Relaxed structures from a DFT study of the ligand transfer F* + SiCl(CH3)3 → Cl* + SiF(CH3)3, which hands Cl to a top Al atom (originally bonded to 2 O and 2 F) on fluorinated α-Al2O3(0001), with 10.2 F per nm²

They can include metastable forms and reference structures, such as a clean host or a free molecule. Learned potentials proposed many of the starting structures, and made any amorphous part.

A slab (Al56C3ClF28H9O70Si), relaxed in r2SCAN+rVV10 with the first 42 atoms held:
168
Lattice="12.5758 0 0 -6.2879 10.891 0 0 0 27.5" pbc="T T F"
F 8.126 1.446 6.001
F 3.639 3.002 6.001
F -0.848 4.56 6
F 7.23 6.113 6.001
F 2.74 7.672 6
F -1.755 9.225 6
F 6.331 10.783 6
Al 0.031 0.167 7.603
Al 8.114 1.724 7.604
Al 3.624 3.28 7.603
Al -0.867 4.836 7.604
Al 7.217 6.391 7.604
Al 2.726 7.947 7.604
Al -1.766 9.503 7.603
F 8.436 0.029 8.319
F 3.944 1.584 8.319
F -0.547 3.14 8.318
F 7.538 4.697 8.318
F 3.046 6.253 8.318
F -1.445 7.808 8.318
F 6.639 9.364 8.318
O 11.106 0.622 8.385
O 1.325 1.072 8.357
O 6.614 2.178 8.385
O 9.409 2.628 8.357
O 2.123 3.734 8.385
O 4.918 4.184 8.357
O -2.368 5.29 8.385
O 0.427 5.74 8.357
O 5.716 6.846 8.385
O -4.065 7.295 8.357
O 1.225 8.402 8.385
O 4.02 8.852 8.357
O -3.267 9.957 8.384
O -0.472 10.407 8.357
Al 5.508 1.033 9.221
Al 1.017 2.589 9.221
Al 9.102 4.145 9.221
Al 4.61 5.701 9.221
Al 0.118 7.257 9.221
Al -4.372 8.813 9.221
Al 3.712 10.369 9.221
Al 2.664 0.47 9.543
Al 10.745 2.025 9.544
Al 6.256 3.581 9.542
Al 1.765 5.137 9.54
Al -2.728 6.693 9.543
Al 5.359 8.25 9.541
Al 0.866 9.806 9.542
O 4.29 0.105 10.469
O 6.814 0.522 10.488
O 9.608 0.898 10.472
O -0.203 1.664 10.471
O 2.319 2.083 10.484
O 5.12 2.454 10.462
O 7.882 3.222 10.468
O 10.406 3.636 10.487
O 0.626 4.011 10.465
O 3.387 4.783 10.458
O 5.917 5.198 10.482
O 8.711 5.568 10.468
O -1.102 6.334 10.467
O 1.422 6.75 10.488
O 4.221 7.127 10.466
O 6.985 7.891 10.469
O -3.068 8.307 10.491
O -0.27 8.679 10.468
O 2.493 9.445 10.47
O 5.018 9.861 10.49
O -4.76 10.236 10.471
Al 0.015 0.009 11.296
Al 8.094 1.567 11.304
Al 3.61 3.126 11.289
Al -0.886 4.676 11.29
Al 7.2 6.232 11.296
Al 2.709 7.79 11.293
Al -1.778 9.344 11.298
Al 5.375 1.031 11.825
Al 0.887 2.584 11.819
Al 8.958 4.138 11.825
Al 4.48 5.702 11.812
Al -0.012 7.254 11.819
Al -4.501 8.812 11.822
Al 3.577 10.367 11.822
O 11.153 0.512 12.634
O 3.853 1.695 12.624
O 6.673 2.06 12.619
O 2.168 3.626 12.626
O 4.688 4.058 12.618
O -2.325 5.179 12.626
O 0.202 5.595 12.647
O 2.97 6.366 12.644
O 5.764 6.743 12.627
O -1.524 7.921 12.65
O 1.275 8.294 12.629
O -3.218 9.853 12.643
O 8.357 0.134 12.667
O 1.104 0.928 12.658
O 9.188 2.483 12.653
O -0.627 3.248 12.653
O 7.449 4.802 12.658
O 8.29 7.154 12.653
O 3.8 8.711 12.654
O 6.564 9.475 12.659
O -0.692 10.264 12.662
Al 2.748 0.583 13.581
Al 10.807 2.124 13.577
Al 6.291 3.663 13.602
Al 1.838 5.232 13.563
Al -2.659 6.795 13.57
Al 5.424 8.347 13.579
Al 0.933 9.902 13.589
Al 12.464 0.008 13.89
Al 7.946 1.558 13.904
Al 3.497 3.117 13.882
Al -1.019 4.667 13.88
Al 7.066 6.221 13.886
Al 2.584 7.78 13.885
Al -1.907 9.354 13.898
F 5.071 2.619 14.645
O 2.375 1.982 14.734
O 10.454 3.53 14.737
O 5.961 5.099 14.74
O 1.479 6.634 14.721
O -3.01 8.201 14.737
O 5.067 9.757 14.74
O 6.859 0.408 14.772
F 9.531 1.01 14.816
O -0.424 1.521 14.767
O 7.668 3.079 14.763
F 0.545 4.127 14.809
O 3.166 4.631 14.754
F 8.634 5.684 14.81
O -1.33 6.18 14.754
F 4.145 7.23 14.812
O 6.764 7.741 14.766
F -0.335 8.747 14.8
O 2.272 9.289 14.77
F -4.843 10.343 14.837
O -2.206 10.877 14.779
Al 0.872 2.441 15.497
Al 8.951 3.989 15.508
Al 4.457 5.522 15.518
Al -0.021 7.054 15.505
Al -4.515 8.646 15.499
Al 3.56 10.21 15.505
Al 5.393 0.746 15.706
F 5.337 1.876 16.924
F 0.859 2.691 17.112
F 8.935 4.256 17.119
F 4.421 5.773 17.131
F 0.009 7.125 17.136
F -4.491 8.868 17.124
F 3.53 10.451 17.121
Cl -0.806 9.966 17.386
H 2.326 0.13 17.903
H 3.202 1.681 18.036
C 2.938 0.759 18.551
Si -1.866 10.737 19.153
H 2.317 1.029 19.412
H 5.991 1.716 19.386
H -2.951 8.548 19.384
C 5.68 0.884 20.018
C -2.273 9.144 19.998
H -1.379 8.554 20.203
H 6.561 0.3 20.292
H 5.246 1.294 20.935
H -2.771 9.35 20.949

A slab (Al56C3ClF28H9O70Si), relaxed in r2SCAN+rVV10 with the first 42 atoms held:
168
Lattice="12.5758 0 0 -6.2879 10.891 0 0 0 27.5" pbc="T T F"
F 8.126 1.446 6.001
F 3.639 3.002 6.001
F -0.848 4.56 6
F 7.23 6.113 6.001
F 2.74 7.672 6
F -1.755 9.225 6
F 6.331 10.783 6
Al 0.031 0.167 7.603
Al 8.114 1.724 7.604
Al 3.624 3.28 7.603
Al -0.867 4.836 7.604
Al 7.217 6.391 7.604
Al 2.726 7.947 7.604
Al -1.766 9.503 7.603
F 8.436 0.029 8.319
F 3.944 1.584 8.319
F -0.547 3.14 8.318
F 7.538 4.697 8.318
F 3.046 6.253 8.318
F -1.445 7.808 8.318
F 6.639 9.364 8.318
O 11.106 0.622 8.385
O 1.325 1.072 8.357
O 6.614 2.178 8.385
O 9.409 2.628 8.357
O 2.123 3.734 8.385
O 4.918 4.184 8.357
O -2.368 5.29 8.385
O 0.427 5.74 8.357
O 5.716 6.846 8.385
O -4.065 7.295 8.357
O 1.225 8.402 8.385
O 4.02 8.852 8.357
O -3.267 9.957 8.384
O -0.472 10.407 8.357
Al 5.508 1.033 9.221
Al 1.017 2.589 9.221
Al 9.102 4.145 9.221
Al 4.61 5.701 9.221
Al 0.118 7.257 9.221
Al -4.372 8.813 9.221
Al 3.712 10.369 9.221
Al 2.664 0.471 9.543
Al 10.745 2.025 9.544
Al 6.256 3.581 9.543
Al 1.765 5.137 9.54
Al -2.728 6.693 9.543
Al 5.359 8.25 9.541
Al 0.865 9.806 9.543
O 4.291 0.106 10.469
O 6.814 0.521 10.489
O 9.607 0.899 10.473
O -0.203 1.664 10.47
O 2.321 2.083 10.485
O 5.12 2.454 10.462
O 7.884 3.223 10.467
O 10.406 3.635 10.487
O 0.627 4.011 10.465
O 3.387 4.783 10.458
O 5.918 5.197 10.482
O 8.712 5.567 10.469
O -1.101 6.333 10.467
O 1.422 6.75 10.488
O 4.221 7.127 10.466
O 6.985 7.89 10.469
O -3.068 8.306 10.49
O -0.271 8.679 10.468
O 2.492 9.446 10.47
O 5.017 9.861 10.489
O -4.76 10.235 10.469
Al 0.016 0.009 11.295
Al 8.093 1.568 11.303
Al 3.611 3.126 11.292
Al -0.884 4.675 11.29
Al 7.201 6.231 11.295
Al 2.709 7.791 11.292
Al -1.779 9.344 11.297
Al 5.376 1.031 11.827
Al 0.891 2.583 11.82
Al 8.961 4.138 11.824
Al 4.479 5.702 11.812
Al -0.012 7.254 11.82
Al -4.503 8.81 11.822
Al 3.575 10.368 11.823
O 11.151 0.512 12.635
O 3.856 1.69 12.63
O 6.678 2.066 12.613
O 2.172 3.625 12.627
O 4.689 4.059 12.618
O -2.323 5.178 12.627
O 0.205 5.594 12.648
O 2.968 6.367 12.643
O 5.764 6.742 12.627
O -1.525 7.918 12.65
O 1.271 8.297 12.63
O -3.218 9.85 12.64
O 8.356 0.137 12.671
O 1.104 0.927 12.654
O 9.19 2.483 12.656
O -0.623 3.248 12.651
O 7.451 4.803 12.658
O 8.29 7.152 12.651
O 3.797 8.712 12.655
O 6.561 9.474 12.655
O -0.694 10.264 12.662
Al 2.746 0.576 13.587
Al 10.813 2.124 13.574
Al 6.293 3.667 13.599
Al 1.841 5.231 13.566
Al -2.66 6.791 13.572
Al 5.424 8.347 13.579
Al 0.926 9.911 13.594
Al 12.465 0.007 13.888
Al 7.948 1.565 13.902
Al 3.501 3.114 13.887
Al -1.012 4.666 13.88
Al 7.067 6.225 13.886
Al 2.577 7.783 13.882
Al -1.911 9.343 13.895
F 5.088 2.62 14.638
O 2.377 1.979 14.73
O 10.461 3.528 14.735
O 5.962 5.101 14.741
O 1.479 6.634 14.723
O -3.015 8.194 14.738
O 5.067 9.756 14.741
O 6.845 0.433 14.765
F 9.527 1.005 14.833
O -0.423 1.519 14.765
O 7.671 3.084 14.77
F 0.549 4.121 14.813
O 3.17 4.632 14.755
F 8.636 5.684 14.81
O -1.328 6.177 14.755
F 4.143 7.237 14.804
O 6.766 7.745 14.763
F -0.343 8.747 14.803
O 2.263 9.291 14.771
F -4.841 10.346 14.818
O -2.211 10.851 14.79
Al 0.877 2.429 15.505
Al 8.961 3.994 15.503
Al 4.458 5.532 15.515
Al -0.022 7.054 15.506
Al -4.517 8.653 15.507
Al 3.56 10.202 15.499
Al 5.367 0.753 15.706
F 5.017 1.848 16.91
F 0.847 2.658 17.121
F 8.963 4.249 17.117
F 4.43 5.825 17.121
F -0.005 7.127 17.138
F -4.514 8.904 17.121
F 3.515 10.41 17.125
Cl -0.466 10.058 17.405
H 8.43 1.256 17.837
H 7.081 2.419 18.005
C 7.657 1.641 18.503
Si 6.592 0.276 19.141
H 8.176 2.103 19.349
H 4.483 1.495 19.416
H 2.105 9.515 19.351
C 5.075 0.824 20.038
C 1.264 9.824 19.973
H 0.645 8.95 20.181
H -1.833 10.866 20.331
H 5.364 1.362 20.945
H 1.663 10.192 20.922

A slab (Al56C3ClF28H9O70Si), relaxed in r2SCAN+rVV10 with the first 42 atoms held:
168
Lattice="12.5758 0 0 -6.2879 10.891 0 0 0 27.5" pbc="T T F"
F 8.126 1.446 6.001
F 3.639 3.002 6.001
F -0.848 4.56 6
F 7.23 6.113 6.001
F 2.74 7.672 6
F -1.755 9.225 6
F 6.331 10.783 6
Al 0.031 0.167 7.603
Al 8.114 1.724 7.604
Al 3.624 3.28 7.603
Al -0.867 4.836 7.604
Al 7.217 6.391 7.604
Al 2.726 7.947 7.604
Al -1.766 9.503 7.603
F 8.436 0.029 8.319
F 3.944 1.584 8.319
F -0.547 3.14 8.318
F 7.538 4.697 8.318
F 3.046 6.253 8.318
F -1.445 7.808 8.318
F 6.639 9.364 8.318
O 11.106 0.622 8.385
O 1.325 1.072 8.357
O 6.614 2.178 8.385
O 9.409 2.628 8.357
O 2.123 3.734 8.385
O 4.918 4.184 8.357
O -2.368 5.29 8.385
O 0.427 5.74 8.357
O 5.716 6.846 8.385
O -4.065 7.295 8.357
O 1.225 8.402 8.385
O 4.02 8.852 8.357
O -3.267 9.957 8.384
O -0.472 10.407 8.357
Al 5.508 1.033 9.221
Al 1.017 2.589 9.221
Al 9.102 4.145 9.221
Al 4.61 5.701 9.221
Al 0.118 7.257 9.221
Al -4.372 8.813 9.221
Al 3.712 10.369 9.221
Al 2.664 0.471 9.543
Al 10.745 2.025 9.544
Al 6.256 3.581 9.543
Al 1.765 5.137 9.54
Al -2.728 6.693 9.544
Al 5.359 8.25 9.542
Al 0.866 9.806 9.543
O 4.291 0.105 10.468
O 6.814 0.521 10.488
O 9.607 0.899 10.472
O -0.203 1.664 10.469
O 2.32 2.083 10.484
O 5.12 2.454 10.462
O 7.883 3.223 10.468
O 10.406 3.636 10.487
O 0.626 4.012 10.465
O 3.387 4.783 10.457
O 5.918 5.197 10.483
O 8.712 5.568 10.47
O -1.102 6.334 10.468
O 1.422 6.751 10.488
O 4.222 7.127 10.466
O 6.986 7.89 10.47
O -3.068 8.306 10.491
O -0.27 8.679 10.469
O 2.493 9.445 10.47
O 5.017 9.861 10.488
O -4.761 10.235 10.469
Al 0.015 0.009 11.294
Al 8.093 1.567 11.303
Al 3.61 3.126 11.289
Al -0.884 4.676 11.291
Al 7.2 6.231 11.298
Al 2.71 7.79 11.293
Al -1.779 9.345 11.298
Al 5.375 1.031 11.826
Al 0.889 2.584 11.819
Al 8.96 4.138 11.826
Al 4.48 5.701 11.812
Al -0.011 7.254 11.82
Al -4.502 8.81 11.822
Al 3.575 10.367 11.822
O 11.152 0.511 12.633
O 3.852 1.692 12.625
O 6.675 2.062 12.615
O 2.169 3.626 12.626
O 4.688 4.058 12.618
O -2.324 5.179 12.629
O 0.203 5.595 12.648
O 2.969 6.367 12.644
O 5.766 6.741 12.628
O 1.273 8.296 12.631
O -3.217 9.851 12.64
O 8.356 0.135 12.67
O 1.103 0.928 12.653
O 9.189 2.482 12.654
O -0.625 3.248 12.651
O 7.451 4.802 12.661
O 8.292 7.152 12.656
O -1.524 7.92 12.651
O 3.798 8.712 12.654
O 6.562 9.473 12.655
O -0.693 10.264 12.662
Al 2.745 0.58 13.583
Al 10.81 2.124 13.575
Al 6.292 3.663 13.6
Al 1.839 5.232 13.565
Al -2.657 6.796 13.572
Al 5.426 8.345 13.58
Al 0.928 9.906 13.595
Al 12.466 0.006 13.886
Al 7.946 1.559 13.902
Al 3.497 3.116 13.883
Al -1.016 4.667 13.882
Al 7.068 6.221 13.892
Al 2.581 7.782 13.882
Al -1.91 9.351 13.897
F 5.078 2.615 14.637
O 2.374 1.981 14.729
O 10.456 3.529 14.735
O 5.959 5.098 14.742
O 1.481 6.634 14.722
O -3.014 8.2 14.74
O 5.068 9.756 14.738
O 6.852 0.421 14.771
F 9.529 1.007 14.824
O -0.424 1.519 14.763
O 7.666 3.078 14.765
F 0.546 4.123 14.814
O 3.167 4.631 14.754
F 8.632 5.677 14.826
O -1.329 6.18 14.757
F 4.146 7.235 14.805
O 6.768 7.744 14.764
F -0.338 8.749 14.801
O 2.27 9.29 14.772
F -4.839 10.348 14.816
O -2.209 10.866 14.784
Al 0.874 2.43 15.503
Al 8.954 3.982 15.507
Al 4.456 5.529 15.516
Al -0.018 7.055 15.506
Al -4.518 8.657 15.507
Al 3.564 10.205 15.502
Al 5.377 0.759 15.702
F 5.2 1.885 16.916
F 0.852 2.651 17.12
F 8.942 4.185 17.129
F 4.419 5.811 17.124
F 0.016 7.125 17.138
F -4.52 8.922 17.12
F 3.533 10.43 17.124
Cl -0.695 10.01 17.395
H 7.242 2.101 18.291
H 8.37 0.724 18.404
C 7.552 1.251 18.898
Si 6.153 0.109 19.276
H 4.317 1.747 19.256
H 7.941 1.642 19.844
H 1.252 9.035 19.814
H 3.782 0.201 19.944
C 4.609 0.912 19.891
H -0.427 8.774 20.302
C 0.374 9.513 20.252
H 4.791 1.293 20.9
H 0.624 9.812 21.273

A slab (Al56C3ClF28H9O70Si), relaxed in r2SCAN+rVV10 with the first 42 atoms held:
168
Lattice="12.5758 0 0 -6.2879 10.891 0 0 0 27.5" pbc="T T F"
F 8.126 1.446 6.001
F 3.639 3.002 6.001
F -0.848 4.56 6
F 7.23 6.113 6.001
F 2.74 7.672 6
F -1.755 9.225 6
F 6.331 10.783 6
Al 0.031 0.167 7.603
Al 8.114 1.724 7.604
Al 3.624 3.28 7.603
Al -0.867 4.836 7.604
Al 7.217 6.391 7.604
Al 2.726 7.947 7.604
Al -1.766 9.503 7.603
F 8.436 0.029 8.319
F 3.944 1.584 8.319
F -0.547 3.14 8.318
F 7.538 4.697 8.318
F 3.046 6.253 8.318
F -1.445 7.808 8.318
F 6.639 9.364 8.318
O 11.106 0.622 8.385
O 1.325 1.072 8.357
O 6.614 2.178 8.385
O 9.409 2.628 8.357
O 2.123 3.734 8.385
O 4.918 4.184 8.357
O -2.368 5.29 8.385
O 0.427 5.74 8.357
O 5.716 6.846 8.385
O -4.065 7.295 8.357
O 1.225 8.402 8.385
O 4.02 8.852 8.357
O -3.267 9.957 8.384
O -0.472 10.407 8.357
Al 5.508 1.033 9.221
Al 1.017 2.589 9.221
Al 9.102 4.145 9.221
Al 4.61 5.701 9.221
Al 0.118 7.257 9.221
Al -4.372 8.813 9.221
Al 3.712 10.369 9.221
Al 2.663 0.471 9.541
Al 10.748 2.027 9.542
Al 6.253 3.581 9.545
Al 1.765 5.137 9.543
Al -2.727 6.692 9.54
Al 5.356 8.248 9.544
Al 0.868 9.806 9.541
O 4.289 0.109 10.469
O 6.814 0.526 10.489
O 9.612 0.9 10.47
O -0.202 1.662 10.467
O 2.323 2.078 10.488
O 5.116 2.454 10.471
O 7.881 3.221 10.47
O 10.404 3.64 10.485
O 0.629 4.01 10.463
O 3.391 4.778 10.469
O 5.915 5.192 10.489
O 8.71 5.568 10.467
O -1.104 6.338 10.458
O 1.426 6.753 10.482
O 4.221 7.123 10.471
O 6.983 7.889 10.469
O -3.069 8.305 10.488
O -0.27 8.682 10.465
O 2.494 9.446 10.47
O 5.017 9.862 10.491
O -4.761 10.234 10.467
Al 0.018 0.01 11.293
Al 8.1 1.567 11.295
Al 3.602 3.123 11.306
Al -0.881 4.682 11.292
Al 7.199 6.231 11.294
Al 2.709 7.787 11.297
Al -1.781 9.345 11.291
Al 5.374 1.032 11.821
Al 0.884 2.588 11.825
Al 8.973 4.141 11.821
Al 4.467 5.694 11.829
Al -0.01 7.256 11.812
Al -4.504 8.808 11.818
Al 3.581 10.367 11.82
O 11.152 0.518 12.638
O 6.662 2.069 12.632
O -0.637 3.251 12.624
O 2.181 3.614 12.624
O -2.323 5.182 12.629
O 0.198 5.615 12.619
O 5.761 6.736 12.633
O -1.521 7.922 12.643
O 1.274 8.298 12.627
O -3.217 9.847 12.628
O 8.36 0.139 12.658
O 1.102 0.929 12.655
O 3.865 1.69 12.663
O 9.188 2.484 12.655
O 4.697 4.038 12.654
O 7.459 4.805 12.655
O 2.957 6.356 12.661
O 8.287 7.152 12.652
O 3.799 8.71 12.654
O 6.56 9.475 12.651
O -0.691 10.266 12.651
Al 2.73 0.564 13.581
Al 10.831 2.141 13.579
Al 6.315 3.681 13.577
Al 1.797 5.215 13.612
Al -2.651 6.788 13.565
Al 5.425 8.35 13.574
Al 0.932 9.902 13.577
Al 12.46 0.019 13.887
Al 7.97 1.564 13.888
Al 3.452 3.109 13.908
Al -0.99 4.672 13.887
Al 7.07 6.226 13.889
Al 2.575 7.776 13.886
Al -1.904 9.335 13.881
O 6.86 0.422 14.738
O 10.459 3.537 14.73
F 0.576 4.187 14.658
O 5.964 5.087 14.74
O 1.472 6.657 14.744
O -3.011 8.192 14.723
O 5.074 9.758 14.738
F 9.527 1.011 14.828
O -0.415 1.535 14.776
O 2.374 1.948 14.771
F 5.042 2.56 14.81
O 7.66 3.077 14.766
O 3.178 4.631 14.767
F 8.629 5.679 14.822
O -1.326 6.19 14.755
F 4.146 7.24 14.811
O 6.763 7.742 14.767
F -0.344 8.788 14.808
O 2.272 9.298 14.763
F -4.831 10.33 14.789
O -2.215 10.843 14.763
Al 5.356 0.867 15.516
Al 8.96 3.988 15.501
Al 4.459 5.543 15.51
Al -0.033 7.08 15.519
Al -4.508 8.647 15.488
Al 3.565 10.209 15.491
Al 0.913 2.234 15.719
F 0.951 3.368 16.928
F 0.864 0.87 17.005
F 8.969 4.201 17.122
F 4.457 5.819 17.121
F -0.072 7.343 17.13
F -4.47 8.896 17.104
F 3.592 10.448 17.113
Cl 5.307 1.144 17.571
H 10.715 1.678 17.986
H -0.893 3.092 18.471
H 5.531 9.694 18.508
Si 0.387 0.972 18.683
C -1.111 2.048 18.688
H 2.125 2.659 19.123
H -5.412 9.487 19.166
C 6.286 10.13 19.162
H 2.751 1.012 19.339
C 1.888 1.662 19.497
H 11.004 1.995 19.679
H 5.864 10.149 20.172
H 1.721 1.735 20.575
